Crystal  Symmetry  Theory  Result  expt.
BaY<sub>3</sub>Te<sub>4</sub>  R-3m  r2SCAN+rVV10  density 5.90 g/cm³; energy above competing phases 28 meV/atom; cohesive energy 4.82 eV/atom; states at Fermi level 0.41 per eV per atom  -
Ti<sub>4</sub>TaB<sub>4</sub>N<sub>3</sub>  P-3m1  PBEsol  density 7.02 g/cm³; energy above competing phases 43 meV/atom; states at Fermi level 0.31 per eV per atom  -
TiNiPb  P-4m2  PBEsol  density 9.82 g/cm³; energy above competing phases 49 meV/atom  -
InCrO<sub>3</sub>  R-3  r2SCAN  density 6.38 g/cm³; energy above competing phases 49 meV/atom; cohesive energy 4.98 eV/atom  -
Pd<sub>3</sub>Ag<sub>2</sub>Zn  P4/mmm  r2SCAN  density 10.82 g/cm³; energy above competing phases 8 meV/atom; cohesive energy 3.51 eV/atom; states at Fermi level 0.29 per eV per atom  -
BaZnGa  P-6m2  r2SCAN  density 5.26 g/cm³; energy above competing phases 46 meV/atom; cohesive energy 2.49 eV/atom; states at Fermi level 0.71 per eV per atom  -
LiGaGe<sub>2</sub>N<sub>4</sub>  I-42m  r2SCAN+rVV10  density 5.35 g/cm³; energy above competing phases 29 meV/atom; cohesive energy 4.53 eV/atom  -
GaS (gallium monosulfide)  P2/m  r2SCAN  density 3.64 g/cm³; energy above competing phases 35 meV/atom; cohesive energy 3.64 eV/atom  GaS (P63/mmc): density 3.8 g/cm³
In2GeSe4  P63mc  r2SCAN+rVV10  density 5.96 g/cm³; energy above competing phases 46 meV/atom; cohesive energy 3.40 eV/atom  -
LiPdGa  P-62m  r2SCAN  density 7.20 g/cm³; cohesive energy 3.36 eV/atom; states at Fermi level 0.399 per eV per atom  -
Cs<sub>4</sub>HgGa<sub>12</sub>Sb<sub>6</sub>P<sub>4</sub>  I-43m  r2SCAN  density 5.82 g/cm³; energy above competing phases 39 meV/atom; cohesive energy 2.82 eV/atom  -
Mg<sub>2</sub>Hf(CN<sub>2</sub>)N<sub>2</sub>  P-3m1  r2SCAN  density 5.61 g/cm³; energy above competing phases 13 meV/atom; cohesive energy 5.77 eV/atom  -